DFT results

## Cl-covered Si(001)-2×1, gain peak (mostly the symmetric Ge-H stretch of GeH3 bonded to Ge) in the infrared difference spectrum (after less before, reacting groups only, field normal to the surface, 20 cm-1 line width) of the step GeH4(g) + Cl* → GeH3* + HCl(g) (at a surface Ge atom next to Si), 2.4 nm² cell
r2SCAN+rVV10 results
remark: not checked against measurements; this method's intensities are noisy on Si and Ge, and weak ones by twofold or more; the product may have lower forms
IR intensity gain per cell, expressed as a single line of equal peak height: 16 km/mol

## α-cristobalite SiO2(101) surface with 4.9 single silanol groups per nm², gain peak (mostly the antisymmetric C-H stretch of CH3 bonded to O) in the infrared difference spectrum (after less before, reacting groups only, field normal to the surface, 20 cm-1 line width) of the step O-H* + Hf(MeCp)2Me(OMe) → O-Hf(MeCp)2(OMe)* + CH4, 1.6 nm² cell
r2SCAN+rVV10 results
remark: not checked against measurements; the product may have lower forms
IR intensity gain per cell, expressed as a single line of equal peak height: 4.7 km/mol